Computed values

Compound; Space group; System; Method; Remark; Result
GaRb₄I₅; I4, No. 79; (1 1 0) face, d_slab = 15.9 Å; DFT (r2SCAN); -; calculated band gap 3.54 eV
CaLi₂I₄; C2/m, No. 12; (1 1 0) face, d_slab = 4.3 Å; hybrid DFT (HSE06); -; calculated band gap 4.72 eV
Hf₅S₈; R3̄m, No. 166; -; DFT (r2SCAN); -; "a-axis lattice constant 7.166 angstrom; cell parameter along the c axis 17.74 angstrom"
Mg3BN3; P4/mmm; (110) surface, 4.4 Å film; hybrid DFT (HSE06); -; calculated minimum direct band gap 2.405 eV
Cu₂GeSTeSe; P1, No. 1; -; DFT (r2SCAN); -; volume 22.1 A^3/atom
Mn4Fe3NiGe4; Imm2; -; DFT (PBEsol); -; calculated band gap 0.00 eV
Au₈Cr; I4/mmm, No. 139; Pt_Au defect (next to 10 Au and 2 Cr), on 1 of 24 sublattice sites; DFT (r2SCAN); -; substitutional energy -0.09 eV
Ag₃KRb₂Sb₂; R3̄m, No. 166; Na_K defect, on 1 of 4 sublattice sites; DFT (r2SCAN); -; "a-axis lattice constant 6.339 angstrom; cell parameter along the c axis 22.93 angstrom; doped-site bond distance d_avg, averaged over the 18 nearest neighbours 4.132 angstrom; relative change in volume per atom -0.746 %"
Y2MnGa3; P63/mmc; Cu substituting for Mn, 25% Cu; TM; doubtful; "electronic DOS in a window of about ±0.4 eV centered on the Fermi energy 0.740 states/eV per atom; spin polarization around the Fermi energy -4.45 %; net μ_spin per cell 2.729 μ_B; max. atomic spin moment ms 3.082 μ_B"
Al₂Ga₂P₃Sb; C2, No. 5; Sb_Al⁰ defect, 32 atoms per supercell, pure elements as reference; DFT (r2SCAN); -; E_f 2.85 eV
Zn₂OSe; I4̄2d, No. 122; (1 1 0) face, d_slab = 3.6 Å; SG4; doubtful: it includes the strain energy of another functional's geometry; γ_surf 0.31 J m-2
VTi₂Ge₂; P4/mbm, No. 127; (1 0 1) face, d_slab = 10.8 Å; DFT (r2SCAN); -; "mean distance to the closest neighbouring atom 2.528 angstrom; film thickness (nucleus to nucleus) 10.33 angstrom; minimum distance between any two atoms 2.482 angstrom"
Ga₁₁ZnTi₄; P4mm, No. 99; -; r²SCAN-L; -; electronic DOS in a window of about ±0.4 eV centered on the Fermi energy 0.310 states/eV per atom
Y₅Te; -; (110) slab, ~13 Å thick; v2-sregTM; -; work function 3.07 eV
MgCd7Se6Te2; C2; neutral Li interstitial, 32-atom cell, from the pure elements; r²SCAN-L; doubtful: it includes the strain energy of another functional's geometry; E_f -0.05 eV
orthorhombic perovskite VScO₃; -; v_V⁰ defect, 40 atoms per supercell, pure elements as reference; DFT (r2SCAN); -; E_f 3.36 eV
HfRhAl; Pnma; (010) surface, 8.5 Å film; DFT (r2SCAN); -; electronic DOS in a window of about ±0.2 eV centered on the Fermi energy 0.528 states/eV per atom
HfTa3C4; Cmmm; neutral C vacancy (next to 1 Hf and 5 Ta), 32-atom cell; hybrid DFT (HSE06); -; electronic DOS in a window of about ±0.4 eV centered on the Fermi energy 0.226 states/eV per atom
ZnCdMg₂Se₄; Cm, No. 8; (0 1 0) face, d_slab = 4.2 Å; r²SCAN+D3(BJ); -; calculated band gap 3.19 eV
PbLi₂GeSe₄; I4̄2m, No. 121; (1 0 0) face, d_slab = 10.3 Å; optPBE-vdW; -; VBM depth below vacuum 6.00 eV
ZnSrOTe; P6₃mc, No. 186; (112̄0) face, d_slab = 4.2 Å; r²SCAN+D4; -; γ_surf 0.52 J m-2
TiZrAs₂Te₂; Imm2, No. 44; (1 0 0) face, d_slab = 3.6 Å; TM; doubtful: the gap is so narrow that the bands may be crossed or inverted; calculated band gap 0.13 eV
Co₆Ru; R3̄, No. 148; -; hybrid DFT (HSE06); -; "electronic DOS in a window of about ±0.2 eV centered on the Fermi energy 0.408 states/eV per atom; spin polarization around the Fermi energy -57.00 %; max. atomic spin moment ms 2.019 μ_B"
VTiO₄; Imm2, No. 44; -; hybrid DFT (HSE06); -; magnetization M 0.17 μ_B/atom
A15 AuNb₃; -; -; PBEsol+DMFT; -; "maximum long-time d-shell magnetic moment in the paramagnetic phase 0.208 μ_B; maximum instantaneous local moment of a d shell 1.757 μ_B"
MoGe₅N₈; Pmna, No. 53; dopants far apart; DFT (LDA); doubtful: the moment doesn't fit the electron count, so bands are partly filled on this k-mesh; "net μ_spin per cell 1.438 μ_B; max. atomic spin moment ms 0.550 μ_B"
SnHf₂S₄Se₂; Cm, No. 8; -; mTASK; -; hole effective mass (harmonic mean over directions) 0.581 mₑ
Ca2Sb2O7; Imma; Sn substituting for Sb (site 1 of 2), 1 in 8; DFT (r2SCAN); -; "a-axis lattice constant 7.333 angstrom; cell length b 10.27 angstrom; cell parameter along the c axis 7.465 angstrom; doped-site bond distance d_avg, averaged over the 6 nearest neighbours 2.060 angstrom; relative change in volume per atom 0.503 %"
Pt3AgAuCu2; P1; -; HISS; -; calculated band gap 0.00 eV
CaHf3Pd12; P4/mmm; Zr substituting for Hf (site 1 of 2), 1 in 6; DFT (r2SCAN); -; "a-axis lattice constant 4.002 angstrom; cell parameter along the c axis 16.10 angstrom; doped-site bond distance d_avg, averaged over the 12 nearest neighbours 2.820 angstrom; relative change in volume per atom 0.179 %"
Re2SSeTe2; P-1; sheet, 1 layer; HSE06+D3(BJ); -; "calculated minimum direct band gap 1.688 eV; hole effective mass (harmonic mean over directions) 2.486 mₑ"
Bi₂Sc₃Se; C2/m, No. 12; Pb_Bi defect (site 2 of 3), on 1 of 12 sublattice sites; hybrid DFT (HSE06); -; electronic DOS in a window of about ±0.4 eV centered on the Fermi energy 0.319 states/eV per atom